According to PBEsol, InScO3 [P63/mmc] (on the lattice of InGaO3) has a lowest optical phonon at the zone centre (negative if imaginary) of 69.30 cm⁻¹.
At the MACE-MPA-0 (machine-learned potential) level, AlSc3O6 [Cm] shows a lowest optical phonon at the zone centre (negative if imaginary) of -59.24 cm⁻¹.
According to PET-OMAD-S (machine-learned potential), TaNbP2 [P-6m2] (at 4 GPa) has a lowest optical phonon at the zone centre (negative if imaginary) of 180.2 cm⁻¹.
At the MACE-MPA-0 (machine-learned potential) level, La3TiAl2O9 [P4/mmm] shows a lowest optical phonon at the zone centre (negative if imaginary) of 62.19 cm⁻¹.
According to PBEsol, InGaAsSb [Pmm2] (+0.75% biaxial strain in the (001) plane) has a lowest optical phonon at the zone centre (negative if imaginary) of 48.21 cm⁻¹.
According to LDA, a sheet of MoSeTe has a lowest optical phonon at the zone centre (negative if imaginary) of 136.9 cm⁻¹.
According to PET-OMat-S (machine-learned potential), zinc-blende SiGe [F-43m] (+2.25% shear strain between [110] and [001]) has a lowest optical phonon at the zone centre (negative if imaginary) of 395.8 cm⁻¹.
According to r2SCAN, wurtzite MgTe [P63mc] has a lowest optical phonon at the zone centre (negative if imaginary) of 41.65 cm⁻¹, a mean electronic relative permittivity of 4.948, a long-wavelength refractive index (mean over directions) of 2.224 and a birefringence (extraordinary less ordinary index) of 0.021.
At the SevenNet-l3i5+D3(BJ) (machine-learned potential) level, ZrGeSi2O8 [Imm2] shows a lowest optical phonon at the zone centre (negative if imaginary) of -220.4 cm⁻¹.
According to PET-OMat-S (machine-learned potential), Hf3W5N8 [Pmm2] has a lowest optical phonon at the zone centre (negative if imaginary) of 87.33 cm⁻¹.
According to PBEsol, GeSe2 [I-42d] (+3% uniaxial strain along [001]) has a lowest optical phonon at the zone centre (negative if imaginary) of 39.28 cm⁻¹.
According to PET-OMat-S (machine-learned potential), MoSi2-type AlAu2 [I4/mmm] (on the lattice of MnAu2) has a lowest optical phonon at the zone centre (negative if imaginary) of 76.90 cm⁻¹.